First-principles data

Ga1 In6 Sr2 (space group P3̄m1, No. 164) was studied in DFT-LDA, where its computed band gap equals 0.0 eV. Within DFT (PBEsol), Ag1 Au1 Ti2 (space group Pmma, No. 51) is found to have a density of states within about 0.2 eV of the Fermi level of 0.549 states/eV per atom.